{"formula": "orthorhombic YF3", "sg": "Pnma", "case": "Re on Y's site", "xc": "HSE06", "remark": "this charge state isn't settled", "shortest Re–F bond length, q = +4 [Å]": 1.87, "displacement of Re from the lattice site in charge state +4 [Å]": 0.14, "shortest Re–F bond length, q = +3 [Å]": 1.89, "displacement of Re from the lattice site in charge state +3 [Å]": 0.35, "shortest Re–F bond length, q = +2 [Å]": 1.96, "displacement of Re from the lattice site in charge state +2 [Å]": 0.18}